First-principles data

monoclinic HfO2 (P2_1/c), scandium replacing hafnium complexed with hydrogen in an interstitial position, in the q = 0 charge state; r²SCAN; Bader charge of O (one atom 2.9 Å from the defect's centre): -1.35 e; Bader charge of O (mean over 2 atoms 3.1 Å from the defect's centre, the lower in value of 2 sorts there): -1.35 e; Bader charge of O (one atom 3.1 Å from the defect's centre, the higher in value of 2 sorts there): -1.30 e; Bader charge of Hf (mean over 2 atoms 3.3 Å from the defect's centre): 2.65 e; Bader charge of O (one atom 3.5 Å from the defect's centre): -1.36 e; Bader charge of O (one atom 3.7 Å from the defect's centre): -1.36 e
α-cristobalite SiO2(101) with 4.9 single silanols per nm², surface O atom (bonded to Si, and to Sb of the adsorbate; 0.4 Å below the adsorbate-free surface's top heavy atom) beside the adsorbed product of the step O-Sb(OEt)2* + Te(SiMe3)2 → O-Sb(OEt)(Te(SiMe3))* + SiMe3(OEt) (earlier: Sb(OEt)3 binds at O-H and loses OEt as EtOH), coverage 0.61 per nm²; r2SCAN on r2SCAN+rVV10 geometries (remark: the product may have lower forms); Bader charge of O (ground state): -1.47 e
hydroxylated (-111) surface of monoclinic ZrO2 with 4.5 bridging OH groups per nm², surface O atom (bonded to 3 Zr, and to Hf of the adsorbate; 1.0 Å below the adsorbate-free surface's top heavy atom; one of 2 alike) beside the adsorbed product of the step O-H* + O-Hf(NEtMe)3* → (O)2Hf(NEtMe)2* + HNEtMe (earlier: Hf(NEtMe)4 binds at O-H and loses NEtMe as HNEtMe), surface concentration Γ = 0.75 nm⁻²; r2SCAN on r2SCAN+rVV10 geometries (remark: the product may have lower forms); Bader charge of O (ground state): -1.36 e; Bader charge of O (with the core hole, counting its charge): -0.84 e; range of the initial-state O 1s shifts over the like atoms (highest less lowest): 0.18 eV
hexagonal La2O3(0001) hydroxylated to 10.0 OH groups/nm², surface O atom (bonded to 3 La, and to Al of the adsorbate; 0.7 Å below the adsorbate-free surface's top heavy atom) beside the adsorbed product of the step O-H* + AlEt3 → O-AlEt2* + C2H6, surface concentration Γ = 0.83 nm⁻²; r2SCAN on r2SCAN+rVV10 geometries (remark: one of several forms of this termination; the surface is metastable, as it has a lower form; the product may have lower forms; a little less sure, as it converged slowly); Bader charge of O (with the core hole, counting its charge): -0.90 e
hydroxyl-covered wurtzite-type ZnO(0001) bearing 5.6 bridge-bonded OH groups per square nanometer, surface O atom (bonded to H and 2 Zn; accepting an H bond from O; 0.2 Å above the adsorbate-free surface's top heavy atom) beside the adsorbed product of the step O-InEt2* + H2O → O-InEt(OH)* + C2H6 (earlier: InEt3 binds at O-H and loses Et as C2H6), surface concentration Γ = 0.92 nm⁻²; r2SCAN on r2SCAN+rVV10 geometries (remark: the slab has an unscreened polarization field; the product may have lower forms); Bader charge of O (ground state): -1.27 e; Bader charge of O (with the core hole, counting its charge): -0.81 e
alpha-Al2O3 (R-3c), C on Al's site next to Y on Al's site, charge +1, atom: O with 1 C at 1.30 Å, 1 Al at 2.02 Å and 1 Y at 2.38 Å, 1.3 Å from the defect; r²SCAN; Bader charge of O (ground state): -1.36 e; change in the Bader charge of O (from the perfect crystal): 0.31 e